Simulation summary

[r2SCAN+rVV10] rhombohedral ordered Sr0.5Ca0.5Se (R-3m): gap slope with pressure = -45.2 meV/GPa, computed gap slope with log volume = 2.26 eV, computed least direct gap slope with log volume = 1.64 eV, hydrostatic bulk modulus = 50.0 GPa
[r2SCAN meta-GGA] cubic Ag4RhF7 (F-43m): gap slope with pressure = 14.0 meV/GPa, computed gap slope with log volume = -0.93 eV, computed least direct gap slope with log volume = -0.93 eV, hydrostatic bulk modulus = 66.4 GPa
[r2SCAN+rVV10] I-AuBr (I41/amd): gap slope with pressure = -254 meV/GPa, computed gap slope with log volume = 5.22 eV, computed least direct gap slope with log volume = 5.22 eV, hydrostatic bulk modulus = 20.5 GPa
[r2SCAN+rVV10] rhombohedral Bi2GeTe4 (R-3m): gap slope with pressure = -148 meV/GPa, computed gap slope with log volume = 4.66 eV, computed least direct gap slope with log volume = 4.73 eV, hydrostatic bulk modulus = 31.4 GPa
[r2SCAN+U] triclinic NbV2O6 (P1): gap slope with pressure = -21.1 meV/GPa, computed gap slope with log volume = 3.10 eV, computed least direct gap slope with log volume = 3.40 eV, log moment slope with log volume = 0.28, hydrostatic bulk modulus = 147 GPa
[r2SCAN+rVV10] orthorhombic CuAs4S3Cl (Pbcm): gap slope with pressure = -121 meV/GPa, computed gap slope with log volume = 2.01 eV, computed least direct gap slope with log volume = 2.01 eV, hydrostatic bulk modulus = 16.6 GPa
[r2SCAN+rVV10] tetragonal HgInGaTe4 (I-4): gap slope with pressure = 43.8 meV/GPa, computed gap slope with log volume = -1.40 eV, computed least direct gap slope with log volume = -1.40 eV, hydrostatic bulk modulus = 31.9 GPa
[r2SCAN+rVV10] monoclinic ScVTe2O8 (P21/c): gap slope with pressure = -73.5 meV/GPa, computed gap slope with log volume = 3.45 eV, computed least direct gap slope with log volume = 3.56 eV, hydrostatic bulk modulus = 46.9 GPa